{"compound": "W2MoAl", "space_group": "P42/mmc, #131", "system": "substitutional zinc impurity at the aluminum site, 1 in 8", "method": "r2SCAN+SOC", "density of states within about 0.4 eV of the Fermi level [states/eV per atom]": 0.375}
{"compound": "Y3Ni8Ag", "space_group": "R3m, #160", "system": "substitutional strontium impurity at the yttrium site (next to 12 Ni and 4 Y), 1 in 9", "method": "r2SCAN+SOC", "density of states within about 0.4 eV of the Fermi level [states/eV per atom]": 0.803}